Simulation summary

## plutonium oxyfluoride(100) slab (P4/nmm, tetragonal), 7.8 Å film
r²SCAN results
magnetic moment: 1.7 μB per atom

## WCo3(100) slab (I4/mmm, tetragonal), 8.9 Å film
PBEsol results
magnetic moment: 0.3 μB per atom

## Pt2Ni3 (I4/mmm), (101) surface, 5.3 Å film
HSE06 results
magnetic moment: 0.7 μB per atom

## YFe4Ge2, thin film exposing the (100) face, about 7 Å thick, with Si for the outermost Ge
HSE06 results
magnetic moment: 1.5 μB per atom

## CoTiRhSe4 (Cm)
HSE06 results
magnetic moment: 0.3 μB per atom

## Er3GaO (Pm-3m, cubic)
HSE06 results
magnetic moment: 1.8 μB per atom

## Co4Ni5(001) slab (I4/mmm, tetragonal), 6.9 Å film
PBEsol results
magnetic moment: 1.2 μB per atom

## Cs2MnSnTe4(001) slab (Fddd, orthorhombic), 12.7 Å film
PBEsol results
magnetic moment: 0.6 μB per atom

## CrCo3, thin film exposing the (0001) face, about 8 Å thick
mBEEF results
remark: doubtful
magnetic moment: 0.9 μB per atom

## Fe6MnCo2 (R-3)
PBEsol+SOC results
magnetic moment: 2.1 μB per atom

## Fe2CoNi4(11-20) slab (R3m, rhombohedral), 3.7 Å film
r²SCAN results
magnetic moment: 1.6 μB per atom

## Ba2CrNbO6 (Fm-3m, cubic)
HSE06 results
remark: not the ground state
magnetic moment: 0.3 μB per atom

## MnFeHfSi2(100) slab (I-4m2, tetragonal), 7.4 Å film
HSE06 results
magnetic moment: 1.1 μB per atom

## MnFeCo3Ni3 (C2/m, monoclinic)
r²SCAN results
magnetic moment: 1.7 μB per atom

## Mn3Sb, thin film exposing the (111) face, about 9 Å thick, with Ni for the outermost Mn
PBEsol results
magnetic moment: 1.0 μB per atom

## La2Fe4AsPN2 (Amm2, orthorhombic)
SCAN results
magnetic moment: 1.2 μB per atom

## NdZnAsO (P4/nmm, tetragonal)
PBEsol+U results
magnetic moment: 0.8 μB per atom

## Ba2SrMnS5O (I4mm, tetragonal)
PBEsol results
magnetic moment: 0.2 μB per atom

## iron (Fm-3m, cubic)
HSE06 results
remark: doubtful
magnetic moment: 2.8 μB per atom
experimental value: Fe (Im-3m): saturation moment per atom = 2.22 μB (bulk)

## MnAu2Zn, thin film exposing the (110) face, about 9 Å thick, with Pt for the outermost Au
HSE06 results
magnetic moment: 1.2 μB per atom

## Ba2FeSe (P2_1/m, monoclinic)
r²SCAN results
magnetic moment: 0.6 μB per atom

## lanthanum cobalt oxyphosphide, thin film exposing the (100) face, about 10 Å thick
PBEsol results
magnetic moment: 0.0 μB per atom

## CrNbCN (R3m), (11-20) surface, 6.1 Å film
r²SCAN results
magnetic moment: 0.8 μB per atom

## MnPd4Al5 (P4/mmm, tetragonal)
HSE06 results
magnetic moment: 0.3 μB per atom